{"compound": "MgCuAs", "system": "(11-20) film, thickness: approx. 8 Å, indexing: ordered cell, substitution: Cd for outermost Mg", "method": "GGA-PBEsol", "IP [eV]": 4.66}
{"compound": "W2C", "space_group": "Pbcn", "system": "Cr substituting for W, 1 in 16", "method": "TM", "remark": "doubtful: it includes the strain energy of another functional's geometry", "energy of substitution [eV]": 0.11}
{"compound": "monoclinic InGa4P2Sb3", "space_group": "Cm", "system": "S replacing Sb (S_Sb) (next to 2 Ga and 2 In), substituted fraction x = 1/9", "method": "r²SCAN", "energy of substitution [eV]": -0.34}
{"compound": "HgSe", "space_group": "P42/mnm", "system": "Cu substituting for Hg, 1 in 16", "method": "SCAN+rVV10", "remark": "doubtful: it includes the strain energy of another functional's geometry", "energy of substitution [eV]": 0.44}